According to DD-PBE0 + transition-state theory with r2SCAN prefactors, hydrogen interstitial defect in a-In-Ga-O, In/Ga = 2/1 (simulation cell of 180 atoms, sample ID 6) (remark: a learned potential made the glass; the activation energy is too high, to judge by measurements) has a log10 of the Arrhenius prefactor of the diffusivity in cm²/s for charge +1 between 100 and 400 °C of -0.7.
At the HSE06 level, a Hf-for-Y substitution neighboring interstitial H in cubic yttrium oxide (charge state +1, total spin 1/2, Y site with CN = 6 (avg. Y–O 2.28 Å), point group ≈ C1) (remark: this charge is never the stable one) shows a net spin magnetization summed over all H sites of 0.62 electrons, a net spin magnetization summed over all Hf sites of 0.00 electrons, a net spin magnetization summed over all O sites of 0.38 electrons and a net spin magnetization summed over all Y sites of 0.00 electrons.
According to PBEsol on HSE06 geometries, a C-for-O substitution neighboring a Nb-for-Hf substitution in m-hafnium oxide (charge -2, spin 1/2, on the O site with 4 Hf at a mean 2.20 Å, about C1 symmetry, nucleus: O with 3 Hf at 2.12 to 2.22 Å and 1 Nb at 2.22 Å, 2.22 Å from the atom with the most spin) has an a_iso(¹⁷O) of -2.02 MHz, a ¹⁷O dipolar hyperfine coupling T (A∥ = a_iso + 2T) of -3.90 MHz, a ¹⁷O NQCC of -1.04 MHz and a site spin magnetisation (Voronoi-cell integration) of 0.038 electrons.
At the HSE06 level, an interface-adjacent O vacancy for o-Hf₀.₅Zr₀.₅O₂(100) on a-Al₂O₃ (site bonded to 1 Hf and 2 Zr, 3.3 Å on the orthorhombic Hf₀.₅Zr₀.₅O₂ side of interface 1) (remark: one site in one model; this method missed its lab check) shows an A_iso(91Zr) of the atom with the highest spin population, q = -1 of 16.9 MHz.
According to PBEsol, the band of the Al-O stretch of O bonded to two Al and C (mixed with the rock of CH3 bonded to C; skeletal bend at Al bonded to C and three O; one mode per cell) at the reacting site after the step O-SiMe3* + [AlMe2(OiPr)]2 → O-Al2Me3(OiPr)2* + SiMe4 (earlier: SiMe3(NMe2) binds at O-H and loses NMe2 as HNMe2) on OH-terminated α-cristobalite SiO₂(101) with 4.9 single Si-OH groups per nm² (supercell cross-section 1.6 nm²) (remark: such values missed their lab check in r2SCAN+rVV10; the product may have lower forms) has a harmonic vibrational wavenumber ν̃ of 472 cm^-1.
At the r2SCAN+rVV10//rev-vdW-DF2 level, dissociation of adsorbed Si₂H₆ into SiH₃SiH₂* and H* on Si-terminated NbSi₂(101̄2) bearing 7.8 CH₃ per nm² (cell cross-section 1.53 nm^2) (remark: the same calculation in rev-vdW-DF2 missed its lab check on clean surfaces' barriers; the surface itself rearranges; the layer rearranges into a higher form than its reference, and a lower one may exist; may include a further rebuilding of the surface; only an estimate, as no saddle converged; it binds differently on the clean surface) shows a ΔE_a,app (covered − clean), with gas-phase reference states of 0.80 eV.
According to HSE06-D3(BJ)//r2SCAN+rVV10, the etch step (*Si)(*SiH)2Si• + ClF3(g) → (*Si)(*SiH)2SiF + ClF2(g) (the dangling bond taking F from ClF3) on slab of Si(110) whose top-layer atoms are each capped with one H (supercell cross-section 1.25 nm²) (remark: not checked against measurements; other bonds change too) has a reaction energy ΔE_r (free reactants to adsorbed products, desorption excluded) of -6.30 eV.
At the r2SCAN+rVV10 level, lanthanum-doped HfO₂ in the polar Pca2_1 phase, La on 6.25% of cation sites with compensating V_O on 1.56% of O sites ((111) epitaxial film, biaxial strain of -2%, alloy modelled by one Hf₃₀La₂O₆₃ SQS, spatially uniform switching via a tetragonal structure) shows an anion switching displacement relative to the cations (mean) of 0.530 angstrom and a mean effective charge of an anion over its switching displacement of -1.95 e.